With r2SCAN+SOC, we obtain for Al on the Si site (site 5 of 6) in monoclinic Si8Ti3V [C2, monoclinic] (1 in 24) a substitutional energy of -0.1 eV.
With WC, we obtain for P on the Ag site in chalcopyrite AgGaS2 (1 in 10) (remark: doubtful: it includes the strain energy of another functional's geometry) a substitutional energy of 2.4 eV.